Computed values

* OV⁰ in 3C-SiC at (+0.3, +0.3, 0)% strain: ΔSCF r2SCAN ZPL energy 1.138 eV